DFT results

At the r2SCAN meta-GGA level, LiBa$_4$W$_2$N$_7$ (P2/c, no. 13) shows a ⟨q$_{Bader}$⟩(Li) of 0.88 e, a ⟨q$_{Bader}$⟩(Ba) of 1.46 e, a ⟨q$_{Bader}$⟩(W) of 2.30 e and a ⟨q$_{Bader}$⟩(N) of -1.61 e. At the r²SCAN+rVV10 level, Ta$_2$NbSe$_2$S$_4$ (Cm, no. 8) shows a C46 of 2.7 GPa. According to r²SCAN+rVV10, Ba$_3$CeCrS$_6$ (R$\bar{3}$c, no. 167) has an average Bader volume of Ba of 26.1 Å^3, an average Bader volume of Ce of 21.1 Å^3, an average Bader volume of Cr of 10.1 Å^3 and an average Bader volume of S of 29.4 Å^3. At the r2SCAN meta-GGA level, V$_2$CrNi$_9$ (P4/mmm, no. 123) shows a reflectivity for light of wavelength 450 nm of 69 %, a reflectivity for light of wavelength 550 nm of 68 %, a reflectivity for light of wavelength 633 nm of 66 % and a reflectivity for light of wavelength 650 nm of 66 %. At the r²SCAN+U level, BaCaFeF7 (P2/c) shows a C44 of 20.1 GPa, a C55 of 21.1 GPa, a C66 of 35.1 GPa, a C15 of -3.7 GPa, a C25 of 7.2 GPa and a C35 of -3.3 GPa. At the r²SCAN+rVV10 shifted to the HSE06 gap level, CsTlHg$_2$Se$_4$ (I222, no. 23) shows a theoretical absorption threshold measured from the band-gap energy of 0.22 eV, a direct optical absorption onset E$_{onset}$ at 10 μm⁻¹ of 2.79 eV, an α$_{dir}$(589 nm) of 0.19 per μm and an ideal solar cell efficiency for a 0.5 μm thick absorber with direct absorption only of 16.1 %. At the HSE06 hybrid DFT level, Pt6GaSb (P4/mmm) shows a theoretical E$_{gap}$ of 0.00 eV. At the r2SCAN meta-GGA level, TlCuAsO$_4$ (C2/c, no. 15) shows a magnitude of the Cu spin magnetic moment with spin-orbit coupling of 0.64 μB.